DFT results

HfZrC (C2/m, monoclinic)
functional: DFT-r2SCAN
ρ: 9.27 g/cm3
energy relative to the most stable decomposition products: 42 meV per atom
cohesive energy (E_coh): 7.30 eV per atom
DOS at the Fermi level: 0.58 per eV per atom

Mo₂SBr₂ (Cmcm, orthorhombic)
functional: r2SCAN+rVV10
ρ: 5.54 g/cm3
energy relative to the most stable decomposition products: -30 meV per atom
cohesive energy (E_coh): 4.43 eV per atom
experiment: density = 5.656 g/cm³ (single crystal, 297 K, X-ray density, single-crystal XRD)

TaRuP (Pnma)
functional: DFT-r2SCAN
ρ: 12.42 g/cm3
energy relative to the most stable decomposition products: -55 meV per atom
cohesive energy (E_coh): 6.70 eV per atom
DOS at the Fermi level: 0.20 per eV per atom

AgZnInTe₃ (Cm, monoclinic)
functional: DFT-r2SCAN
ρ: 5.77 g/cm3
energy relative to the most stable decomposition products: 15 meV per atom
cohesive energy (E_coh): 2.68 eV per atom

PbSb2O6-type CaSb₂O₆ (P3̄1m, trigonal)
functional: DFT-r2SCAN
ρ: 5.23 g/cm3
energy relative to the most stable decomposition products: -79 meV per atom
cohesive energy (E_coh): 4.73 eV per atom

SbTe₂ (P3̄m1, trigonal)
functional: r2SCAN+rVV10
ρ: 6.56 g/cm3
energy relative to the most stable decomposition products: 64 meV per atom
cohesive energy (E_coh): 2.64 eV per atom
DOS at the Fermi level: 0.678 per eV per atom

Ga₃AlP₄ (I4̄2m, tetragonal)
functional: r2SCAN+rVV10
ρ: 3.70 g/cm3
energy relative to the most stable decomposition products: 3 meV per atom
cohesive energy (E_coh): 3.94 eV per atom

SmMgTl (P6̄2m, hexagonal)
functional: DFT-r2SCAN
ρ: 7.98 g/cm3
energy relative to the most stable decomposition products: -123 meV per atom
DOS at the Fermi level: 0.10 per eV per atom

Sc3ZrN3 (C2/m)
functional: DFT-r2SCAN
ρ: 4.75 g/cm3
energy relative to the most stable decomposition products: 60 meV per atom
cohesive energy (E_coh): 6.41 eV per atom
DOS at the Fermi level: 0.38 per eV per atom

Ga₂SbS₄ (P4/nnc, tetragonal)
functional: r2SCAN+rVV10
ρ: 3.96 g/cm3
energy relative to the most stable decomposition products: 0 meV per atom
cohesive energy (E_coh): 3.68 eV per atom

SnH₆S₂Cl₆ (P2₁3, cubic)
functional: r2SCAN+rVV10
ρ: 2.50 g/cm3
energy relative to the most stable decomposition products: -37 meV per atom
cohesive energy (E_coh): 2.76 eV per atom

AlGeTe (R3̄m, rhombohedral)
functional: r2SCAN+rVV10
ρ: 4.47 g/cm3
energy relative to the most stable decomposition products: -27 meV per atom
cohesive energy (E_coh): 3.77 eV per atom

MgGa2SiN4 (I-42m)
functional: DFT-r2SCAN
ρ: 4.70 g/cm3
energy relative to the most stable decomposition products: 29 meV per atom
cohesive energy (E_coh): 4.88 eV per atom

Ho3GaS6 (Cmc21)
functional: r2SCAN+rVV10
ρ: 5.66 g/cm3
energy relative to the most stable decomposition products: -8 meV per atom

Hf₄GaSi (P4/mcc, tetragonal)
functional: DFT-r2SCAN
ρ: 11.83 g/cm3
energy relative to the most stable decomposition products: -2 meV per atom
cohesive energy (E_coh): 6.17 eV per atom
DOS at the Fermi level: 0.59 per eV per atom

Sr3Sn2O7 (Cmcm)
functional: DFT-r2SCAN
ρ: 5.97 g/cm3
energy relative to the most stable decomposition products: 1 meV per atom
cohesive energy (E_coh): 5.22 eV per atom

Ti5N4 (I4/m)
functional: DFT-r2SCAN
ρ: 5.19 g/cm3
cohesive energy (E_coh): 6.54 eV per atom
DOS at the Fermi level: 0.47 per eV per atom

La₂Zn₅Ga₃ (Ibam, orthorhombic)
functional: DFT-r2SCAN
ρ: 6.96 g/cm3
energy relative to the most stable decomposition products: 0 meV per atom
cohesive energy (E_coh): 2.92 eV per atom
DOS at the Fermi level: 0.28 per eV per atom

orthorhombic DyAlO₃
functional: r2SCAN+rVV10
ρ: 7.83 g/cm3
energy relative to the most stable decomposition products: -26 meV per atom
experiment: density = 7.702 g/cm³ (perovskite, from unit-cell volume)

LiMgPdSn-type VFeCoAl
functional: DFT-r2SCAN
ρ: 6.80 g/cm3
energy relative to the most stable decomposition products: 11 meV per atom
cohesive energy (E_coh): 4.75 eV per atom
DOS at the Fermi level: 0.35 per eV per atom

NiOsF₆ (R3̄, rhombohedral)
functional: DFT-r2SCAN
ρ: 6.18 g/cm3
energy relative to the most stable decomposition products: 4 meV per atom
cohesive energy (E_coh): 4.26 eV per atom

Y₂Te₃ (Fddd, orthorhombic)
functional: r2SCAN+rVV10
ρ: 5.38 g/cm3
energy relative to the most stable decomposition products: -86 meV per atom
cohesive energy (E_coh): 4.92 eV per atom

Ta₂WRe (Fm3̄m, cubic)
functional: DFT-r2SCAN
ρ: 18.45 g/cm3
energy relative to the most stable decomposition products: 16 meV per atom
cohesive energy (E_coh): 8.17 eV per atom
DOS at the Fermi level: 0.42 per eV per atom

Hf₆N₅ (C2/m, monoclinic)
functional: DFT-r2SCAN
ρ: 13.68 g/cm3
energy relative to the most stable decomposition products: 37 meV per atom
cohesive energy (E_coh): 7.45 eV per atom
DOS at the Fermi level: 0.34 per eV per atom

Tb₂NiSi₂ (C2/m, monoclinic)
functional: DFT-r2SCAN
ρ: 7.55 g/cm3
energy relative to the most stable decomposition products: 16 meV per atom
DOS at the Fermi level: 0.72 per eV per atom

wolframite-type MnWO₄
functional: r2SCAN+U
ρ: 7.23 g/cm3
experiment: density = 7.2 g/cm³ (monoclinic, 298 K)

InAlN2 (I-42d)
functional: DFT-r2SCAN
ρ: 5.54 g/cm3
energy relative to the most stable decomposition products: 35 meV per atom
cohesive energy (E_coh): 4.72 eV per atom

CdBeSe₂ (I4̄2d, tetragonal)
functional: DFT-r2SCAN
ρ: 5.23 g/cm3
energy relative to the most stable decomposition products: 29 meV per atom
cohesive energy (E_coh): 3.30 eV per atom

CaCuAs (Pnma, orthorhombic)
functional: DFT-r2SCAN
ρ: 5.18 g/cm3
energy relative to the most stable decomposition products: 89 meV per atom
cohesive energy (E_coh): 3.81 eV per atom

inverse spinel NiFe₂O₄ (Imma, orthorhombic)
functional: DFT-r2SCAN
ρ: 5.44 g/cm3
energy relative to the most stable decomposition products: -42 meV per atom
cohesive energy (E_coh): 5.19 eV per atom
experiment: NiFe2O4 (spinel, Fd-3m): density = 5.38 g/cm³ (X-ray density)

InHf₄N₃ (R3m, rhombohedral)
functional: DFT-r2SCAN
ρ: 12.78 g/cm3
energy relative to the most stable decomposition products: 25 meV per atom
cohesive energy (E_coh): 6.78 eV per atom
DOS at the Fermi level: 0.24 per eV per atom

Sc₆SbSe₄ (Cmcm, orthorhombic)
functional: DFT-PBEsol
ρ: 5.18 g/cm3
energy relative to the most stable decomposition products: 40 meV per atom
DOS at the Fermi level: 0.70 per eV per atom